Calculations on Rb₂BePo₂ (Ibam, No. 72) with r²SCAN+rVV10 yield an electrons per atom (filled shells, Rb 4p) of 6.0, a band centre from the valence band top (filled shells, Rb 4p) of -11.26 eV, an electrons per atom (filled shells, Po 6p) of 4.7 and a band centre from the valence band top (filled shells, Po 6p) of -1.33 eV.
Calculations on HfPdAuZn (F-43m) with DFT (r2SCAN) yield a mean Bader charge (Hf) of 1.84 e, a mean Bader charge (Pd) of -0.92 e, a mean Bader charge (Au) of -1.23 e and a mean Bader charge (Zn) of 0.31 e.
Calculations on Bi4VTe7 (P-3m1) with r²SCAN+rVV10 yield a magnetic moment of 0.25 μB per atom.
With DFT (r2SCAN), we obtain for Ti₃Ta₂Mn₃ (Immm, No. 71) a states at the Fermi level of 1.05 per eV per atom.
With r²SCAN+rVV10, we obtain for Tl₂UO₂Cl₄ (C2/m, No. 12) an energy above hull of 0.0 meV/atom, a cohesive energy of 4.44 eV/atom, a density of 6.14 g/cm³ and a formation energy with spin-orbit coupling of -2.005 eV/atom.
Calculations on CsZn₂(BO₃)Cl₂ (R32, No. 155) with DFT (r2SCAN) yield a mean Bader charge (Cs) of 0.88 e, a mean Bader charge (Zn) of 1.33 e, a mean Bader charge (B) of 2.42 e, a mean Bader charge (O) of -1.49 e and a mean Bader charge (Cl) of -0.74 e.
With DFT (r2SCAN), we obtain for Ba3Sr3Ca2 (Pmmm) a calculated band gap of 0.00 eV.
Calculations on Tl₃UGe₂Se₆ (C2/m, No. 12) with r²SCAN+rVV10 yield an electron mass (along b) of 1.9 m_e, an electron mass (at 2° from a) of 2.0 m_e and an electron mass (at 2° from the normal to the ab plane) of 20 m_e.
With DFT (r2SCAN), we obtain for Sr₃Pt₂Au₂Ge₄ (Immm, No. 71) an electrons per atom (filled shells, Pt 5d) of 9.1, a band centre from the Fermi level (filled shells, Pt 5d) of -3.72 eV, an electrons per atom (filled shells, Au 5d) of 9.7, a band centre from the Fermi level (filled shells, Au 5d) of -5.10 eV, an electrons per atom (filled shells, Ge 4s) of 1.6 and a band centre from the Fermi level (filled shells, Ge 4s) of -8.94 eV.
Calculations on Pb₂NdAl₃O₈ (Pn3̄m, No. 224) with DFT (r2SCAN) yield a nearest neighbours (Al–O) of 1.74 Å, a nearest neighbours (Pb–O) of 2.32 Å and a nearest neighbours (Nd–O) of 2.35 Å.
Calculations on PtAu (R3̄m, No. 166) with DFT (r2SCAN) yield a states at the Fermi level per eV per atom of its element (Pt 5d) of 0.68 and a states at the Fermi level per eV per atom of its element (Au 5d) of 0.098.
Calculations on HgBeS₂ (I4̄2d, No. 122) with DFT (r2SCAN) yield a shear modulus of 34.9 GPa, a Young's modulus of 91.0 GPa, a Poisson ratio of 0.30, a density of 5.92 g/cm³, a hydrostatic bulk modulus of 76.0 GPa and a universal anisotropy index of 0.66.
With DFT (r2SCAN), we obtain for ScNiIn (P6̄2m, No. 189) a colour CIELAB (L*) of 79, a colour CIELAB (a*) of 1, a colour CIELAB (b*) of 4 and a colour CIELAB (C*) of 4.
Calculations on C₁₈H₁₉N (C2, No. 5) with r²SCAN+rVV10 yield a mean Bader charge (C) of 0.04 e, a mean Bader charge (H) of 0.03 e and a mean Bader charge (N) of -1.30 e.
Calculations on SrBiSb (P2₁/m, No. 11) with r²SCAN+rVV10 yield an interband ε2 (3 eV) of 11 and an interband ε2 (5 eV) of 6.9.
With DFT (r2SCAN), we obtain for Pd₄PtAg (Fddd, No. 70) a field gradient Vzz (Ag) of -1.84 ×10²¹ V/m² and a field gradient's asymmetry (Ag) of 0.19.